Computed values

At the r2SCAN+D3 level, wakefieldite (YVO$_{4}$) shows an E$_{f}$ of -3.30 eV atom⁻¹. At the r2SCAN+rVV10 level, Ti$_{3}$O$_{4}$F$_{4}$ (P$\bar{4}$m2) shows an E$_{f}$ of -3.49 eV atom⁻¹. At the r2SCAN+D4 level, P$_{4}$O$_{9}$ (R3m) shows an E$_{f}$ of -1.99 eV atom⁻¹. At the r2SCAN+rVV10 level, CsSr$_{2}$InCl$_{6}$ (R3) shows an E$_{f}$ of -2.38 eV atom⁻¹. Experiment gives CuFe2O4 (phase not stated) a formation enthalpy of -230.69 kcal/mol (single crystal, 298 K). At the DFT (r2SCAN) level, CuFe$_{2}$O$_{4}$ (P4$_{1}$22) shows an E$_{f}$ of -1.39 eV atom⁻¹. At the DFT (r2SCAN) level, YbBi$_{2}$O$_{4}$Cl (P4/mmm) shows an E$_{f}$ of -2.10 eV atom⁻¹. According to DFT (r2SCAN), ThCo$_{2}$Al$_{2}$ (I4/mmm) has an E$_{f}$ of -0.33 eV atom⁻¹. According to DFT (r2SCAN), Ta$_{4}$MoSb$_{2}$ (I4/mmm) has an E$_{f}$ of 0.03 eV atom⁻¹. At the DFT (r2SCAN) level, Li$_{5}$Mn$_{2}$AgP$_{4}$ (I$\bar{4}$) shows an E$_{f}$ of -0.61 eV atom⁻¹. At the r2SCAN+U level, BaLaCoO$_{4}$ (C2/m) shows an E$_{f}$ of -2.66 eV atom⁻¹. As measured, PbF2 (phase not stated) has a formation enthalpy of -2.34 eV/atom (298 K). At the DFT (r2SCAN) level, PbF$_{2}$ (Pnma) shows an E$_{f}$ of -2.48 eV atom⁻¹. At the DFT (r2SCAN) level, SrRh$_{2}$H$_{7}$ (Fd$\bar{3}$m) shows an E$_{f}$ of -0.27 eV atom⁻¹. According to r2SCAN+rVV10, NaH$_{2}$SO$_{4}$(HSO$_{4}$) (P1) has an E$_{f}$ of -1.43 eV atom⁻¹. At the DFT (r2SCAN) level, U$_{3}$O$_{6}$F (P$\bar{1}$) shows an E$_{f}$ of -3.65 eV atom⁻¹. At the DFT (r2SCAN) level, Ac$_{2}$SnO$_{2}$S$_{3}$ (Pnma) shows an E$_{f}$ of -2.38 eV atom⁻¹. According to DFT (r2SCAN), Ni3Fe2Te2O12 (R3) has an E$_{f}$ of -1.25 eV atom⁻¹.